First-principles data

In2Ga2STe3 [R3m], neutral Te-on-In antisite (next to 3 S and 3 Te), 32-atom cell / r²SCAN / mean radial shift ⟨Δr⟩ of the defect's first neighbours (negative if inward): 0.189 Å / maximum host-atom displacement: 0.368 Å
Sn4Ge11Si [P3m1], neutral Ge vacancy (site 6 of 11), 48-atom cell, from the pure elements / PBEsol / E_form: 2.21 eV
(11-20)-oriented Ta2NbVN4 surface [P-6m2], 7.2-Å-thick slab / MS-B86bl (remark: doubtful: it includes the strain energy of another functional's geometry) / surface energy: 2.87 J m⁻²
(10-10)-oriented LaNiIn surface [P-62m], 12.8-Å-thick slab / r²SCAN / mean nearest-neighbour distance: 2.798 Å / distance between the top and bottom atomic planes of the slab: 11.49 Å / minimum interatomic distance: 2.670 Å
chalcopyrite CuInS2 [I-42d], Hf-on-In substitution, 1 out of 8 / PBEsol / energy of substitution: -0.88 eV
V3SnO8 [P1] / SOGGA / highest spin magnetic moment among all atomic sites: 1.147 μ_B
full-Heusler TiMn2Al, neutral Mn on the Ti site, 32-atom supercell, referenced to the pure elements / PBEsol / E_form: 1.16 eV
HgSb2S2Cl2 [C2/m] / PET-OMat-S (machine-learned potential) (remark: doubtful: it relaxed to a cell whose proportions differ from the given one's by over 8%) / Debye temperature from elastic constants: 86.48 K
MgAu6Zn5 [C2/m], neutral interstitial C atom, periodic cell with 24 atoms / r2SCAN+SOC / density of states within about 0.4 eV of the Fermi energy: 0.263 states/eV per atom
WMoSSe3 [P2/m] / rVV10 (remark: without LO-TO splitting) / highest Γ-point phonon frequency: 379 cm^-1
K2CdSn [Cmcm], neutral Sn vacancy, 32-atom cell / HSE06 (remark: doubtful: the moment doesn't fit the electron count, so bands are partly filled on this k-mesh) / theoretical energy gap between occupied and unoccupied states: 0.000 eV / net spin magnetization integrated over the cell: 0.996 μ_B / highest spin magnetic moment among all atomic sites: 0.046 μ_B
Sc5GeS5 [C2/m] / SG4 / theoretical E_g: 0.00 eV